Calculated properties

crystal & symmetry & case & functional & remark & result \\
\hline
RuN3F2 & P-1 & - & r2SCAN+rVV10 & with a line 77% as strong at 152 cm⁻¹ & dominant Raman peak position (120–400 cm⁻¹ window) 124 cm^-1 \\
BaCuOSe & P4/nmm, No. 129 & without spin polarization & r²SCAN & - & heat of formation -1.38 eV per atom \\
InS2 & R3m & - & rev-vdW-DF2 & - & theoretical density 4.58 g/cm3; energy relative to the most stable decomposition products 347 meV per atom; electronic density of states at the Fermi level N(EF) 0.84 per eV per atom \\
W2Si3O12 & C2/c, No. 15 & - & r²SCAN & - & bulk modulus B0 39 GPa \\
Li2NbVS4 & Pmma, No. 51 & - & r2SCAN+rVV10 with independent particles and HSE06's gap, at long wavelengths & - & zero-frequency birefringence at the independent-particle level 0.853; static refractive index in the independent-particle approximation 3.41 \\
K3Ag2GaSe4 & P2_1/c, No. 14 & temperature: 300 & Boltzmann equation in PET-MAD, on a structure that the potential relaxed and DFT didn't & - & coherence (tunnelling) conductivity normalised to total κL at 300 K (BTE, MLIP force constants) 50.37 %; relative weight of the four-phonon channel in the scattering of phonons that carry heat, from MLIP-based Boltzmann transport at 300 K 17.2 %; phonon MFP at 50% of cumulative κL at 300 K from the Boltzmann transport equation with an MLIP 7.3 nm; aa component of the lattice thermal conductivity tensor at 300 K (phonon Boltzmann equation, ML interatomic potential) 0.31 W/m-K; bb component of the lattice thermal conductivity tensor at 300 K (BTE with MLIP force constants) 0.40 W/m-K; lattice contribution to the c-axis thermal conductivity at 300 K from Boltzmann transport theory with a machine learning potential (MLP) 0.30 W/m-K \\
silicon ditelluride & I-42d, No. 122 & - & DD-RSH-CAM with spin-orbit coupling & - & calculated band-gap energy 1.74 eV \\
CsNiO2 & C2/m, No. 12 & temperature: 300 & Boltzmann equation in r2SCAN+U & - & r2SCAN+U BTE mode-averaged phonon linewidth normalized by frequency at 300 K 4.90 %; proportion of κ_lat due to intermode phonon tunnelling at 300 K (Boltzmann transport, r²SCAN+U) 4.00 % \\
Cu2Au2Sn & R-3m, No. 166 & - & vdW-DF-cx & - & theoretical density 13.27 g/cm3; energy relative to the most stable decomposition products 86 meV per atom; electronic density of states at the Fermi level N(EF) 0.27 per eV per atom \\
YRu3B2 & P6/mmm, No. 191 & - & r²SCAN & - & mean linear thermal expansion coefficient at 300 K within the full quasi-harmonic approximation (r2SCAN) 9.2 10⁻⁶/K; absolute ratio of negative- to positive-Grüneisen mode contributions to thermal expansion at 300 K, calculated with r²SCAN 0.00 %; abs(mean αL(300–1000 K) − 8 × 10⁻⁶/K) by r²SCAN 1.7 10⁻⁶/K \\
ordered In0.25Al0.75As & P-43m, No. 215 & temperature: 300 & HSE & - & lattice thermal conductivity along the most conductive direction at 300 K from the Boltzmann transport equation with HSE06 31.21 W/m-K; mean phonon thermal conductivity κph at 300 K for isotopically pure material (Boltzmann transport, HSE06) 31.30 W/m-K; four-phonon scattering rate normalized to the total rate for heat-carrying phonons at 300 K (BTE at the HSE06 level) 12.7 %; mean free path above which phonons carry half of the heat at 300 K (Boltzmann transport, HSE06) 291.1 nm; lattice thermal conductivity κa at 300 K (Boltzmann transport, HSE06 hybrid functional) 31.21 W/m-K; b-axis lattice thermal conductivity at 300 K (HSE06, phonon BTE) 31.21 W/m-K \\
Ca3As2O6 & P-1, No. 2 & - & G0W0 with spin-orbit coupling & - & calculated band-gap energy 5.86 eV \\
AgTaTeO6 & Imma & - & r²SCAN & - & volume per atom 15.1 Å³ per atom \\
CaHf2N3 & C2/m, No. 12 & - & r²SCAN & - & width of the transparency window above the lowest plasmon 0.86 eV; spectral bandwidth of optical hyperbolicity 0.00 eV; CIE 1976 a,b chroma 51; CIELAB lightness 39; a* 51; b* component in CIE L*a*b* color space -7 \\
ThNiSn & Pnma, No. 62 & - & r²SCAN & - & net magnetization 0.00 Bohr magnetons per atom \\
CaPbCu2SnTe4 & P1 & - & r2SCAN+rVV10 & - & net magnetization 0.00 Bohr magnetons per atom \\
NiIn3Se2 & R-3m & - & a learned potential, on a structure that the potential relaxed and DFT didn't & - & volume of the MLFF-optimized structure without DFT optimization 23.33 Å³ per atom; ΔEf with both energy and relaxation from an ML potential instead of DFT -0.306 eV per atom; ΔE_MLIP vs. competing phases (MLIP-relaxed, not DFT-relaxed) 204 meV per atom \\
aluminium orthoborate & P6_322, No. 182 & - & r²SCAN & - & r2SCAN electronic dielectric constant 3.10 \\
BeGaBSe4 & I-4, No. 82 & - & r2SCAN+rVV10 & - & volume per atom 19.8 Å³ per atom \\
Li4Be2P2Se & P-3m1, No. 164 & - & HSE06+D3 & - & net magnetization 0.00 Bohr magnetons per atom \\
ScZr3N4 & Pm-3m, No. 221 & - & phonons alone in r2SCAN, at 300 K & - & electron MFP at 300 K (r²SCAN, incl. SOC correction if any) 6.7 nm; intrinsic (phonon-limited) resistivity ρ at 300 K 12.72 μΩ cm \\
GaAl4N5 & R3m & - & HSE & - & net magnetization 0.00 Bohr magnetons per atom \\
beryllium chromite & Fd-3m, No. 227 & - & r2SCAN+U & - & heat of formation -2.52 eV per atom \\
NaBiO2 & C2/c, No. 15 & - & r2SCAN+rVV10 & - & heat of formation -1.52 eV per atom \\